First-principles data

1. MoVS3Se in Pmm2, neutral vacancy on the sulfur sublattice (site 2 of 3), 24-atom cell: vdW-DF2 density of electronic states g(E) within roughly 0.4 eV on either side of the Fermi level 0.490 states/eV per atom
2. Sn6SiO8 in I-4m2, rhenium-on-tin substitution, 1 in 12: LAK (remark: doubtful) calculated largest spacing between adjacent energy levels near the Fermi level 0.210 eV
3. Ba6NiCu in P-31c, (10-10) face, 13.2 Å film: DFT-HSE06 (remark: doubtful: it includes the strain energy of another functional's geometry) surface energy 0.32 J m-2
4. MnPt3O8 in R-3m, sheet, 2 layers: r2SCAN+rVV10 (remark: not the ground state) energy of cleavage 0.45 J m-2
5. ordered PbS0.125Te0.875 in P-1, tin-on-lead substitution (site 2 of 4), 1 in 16: DFT-r2SCAN energy of substitution 0.48 eV
6. LuTaO4 in P2/c, rhodium-on-lutetium substitution, 1 in 4: DFT-PBEsol energy of substitution 8.43 eV
7. Ta6Nb in R-3: DFT-r2SCAN length of lattice vector a 12.36 Å, c-axis lattice parameter 2.864 Å, crystal density 15.49 g/cm³, nearest-neighbor distance averaged over all atoms 2.847 Å, Ta–neighbour distance averaged over the 8 closest atoms 2.863 Å
8. Zr2NbIn, (110)-cut slab, about 12 Å thick, with Pb for the outermost In: DFT-PBEsol density of electronic states g(E) within roughly 0.2 eV on either side of the Fermi level 1.197 states/eV per atom